## glassy SiO2, one NO molecule, one supercell's bottleneck, ring window of 9 Si + 9 O atoms, centered 2.25 Å from the nearest atom of the guest-free host, minimum contact distance d(O–O) = 2.51 Å
PBE0-D3(BJ) on r2SCAN+rVV10 geometries results
remark: not checked against measurements; a learned potential made the glass; the search can miss sites where the gas takes an electron or reacts
percolation barrier for permeation through the glass, measured from the free gas: 0.77 eV
diffusion activation energy E_D (maximum along the most favourable pathway through the glass, measured from the most stable site): 1.05 eV

## porous OSG (SiCOH) network of composition Si27C18O45H54 with three Si atoms for every two methyl groups, one HCl molecule, at the bottleneck in one periodic cell, closest contact 2.10 Å between H of the gas and H of the glass, opening centred 3.06 Å from the nearest atom of the undisturbed structure
PBE0-D3(BJ) on r2SCAN+rVV10 geometries results
remark: not checked against measurements; the glass is a bond-switching model; a lower path may be missing; the top is approximate, as no saddle converged
percolation barrier for permeation through the glass, measured from the free gas: -0.26 eV
diffusion activation energy E_D (maximum along the most favourable pathway through the glass, measured from the most stable site): 0.20 eV